Simulation summary

Formula & Space group & Theory & Shortest Cu–Sn distance [Å] & Shortest Ca–Cu distance [Å] \\
\hline
CaCuSn & No. 187 & DFT-r2SCAN & 2.64 & 3.24 \\